First-principles data

Q: What does r2SCAN meta-GGA give for NaSr3NbO6 [R-3c]?
A: The average on-site force constant of Na is 77 N/m, the average on-site force constant of Sr is 121 N/m, the average on-site force constant of Nb is 456 N/m and the average on-site force constant of O is 153 N/m.

Task: estimate the r2SCAN meta-GGA result for Sr2Sb2O5 [Pnma].
Answer: average on-site force constant of Sr 111 N/m, average on-site force constant of Sb 377 N/m and average on-site force constant of O 172 N/m

Q: What does r2SCAN meta-GGA give for Sr2SnIrO6 [P21/c]?
A: The average on-site force constant of Sr is 117 N/m, the average on-site force constant of Sn is 388 N/m, the average on-site force constant of Ir is 555 N/m and the average on-site force constant of O is 177 N/m.

Task: estimate the r2SCAN meta-GGA result for NaAsS2 [P21/c].
Answer: average on-site force constant of Na 32 N/m, average on-site force constant of As 179 N/m and average on-site force constant of S 110 N/m

Task: estimate the r2SCAN meta-GGA result for orthorhombic ZnAs.
Answer: average on-site force constant of Zn 79 N/m and average on-site force constant of As 149 N/m

Q: What does r2SCAN meta-GGA give for In2IrO6 [P42/mnm]?
A: The average on-site force constant of In is 234 N/m, the average on-site force constant of Ir is 746 N/m and the average on-site force constant of O is 218 N/m.

Task: estimate the r2SCAN+rVV10 result for BaLa2S4 [Pnma].
Answer: average on-site force constant of Ba 72 N/m, average on-site force constant of La 127 N/m and average on-site force constant of S 84 N/m

Task: estimate the r2SCAN+rVV10 result for PtSeS [P3m1].
Answer: average on-site force constant of Pt 313 N/m, average on-site force constant of Se 178 N/m and average on-site force constant of S 159 N/m

Task: estimate the r2SCAN meta-GGA result for orthorhombic Dy2TiO5.
Answer: average on-site force constant of Dy 224 N/m, average on-site force constant of Ti 495 N/m and average on-site force constant of O 205 N/m

Task: estimate the r2SCAN+rVV10 result for GaOCl [Pmmn].
Answer: average on-site force constant of Ga 240 N/m, average on-site force constant of O 235 N/m and average on-site force constant of Cl 103 N/m

Task: estimate the r2SCAN meta-GGA result for IrSb2 [P21/c].
Answer: average on-site force constant of Ir 246 N/m and average on-site force constant of Sb 193 N/m

Q: What does r2SCAN+rVV10 give for Th3Bi4 [I-43d]?
A: The average on-site force constant of Th is 108 N/m and the average on-site force constant of Bi is 101 N/m.

Q: What does r2SCAN meta-GGA give for Zn2TiF8 [C2/m]?
A: The average on-site force constant of Zn is 160 N/m, the average on-site force constant of Ti is 486 N/m and the average on-site force constant of F is 128 N/m.

Task: estimate the r2SCAN+rVV10 result for Ca3PCl3 perovskite.
Answer: average on-site force constant of Ca 86 N/m, average on-site force constant of P 124 N/m and average on-site force constant of Cl 50 N/m

Task: estimate the r2SCAN meta-GGA result for AgCrSnSe4 [Imma].
Answer: average on-site force constant of Ag 58 N/m, average on-site force constant of Cr 151 N/m, average on-site force constant of Sn 135 N/m and average on-site force constant of Se 120 N/m

Q: What does r2SCAN meta-GGA give for CaIn2O4 [Pnma]?
A: The average on-site force constant of Ca is 113 N/m, the average on-site force constant of In is 273 N/m and the average on-site force constant of O is 167 N/m.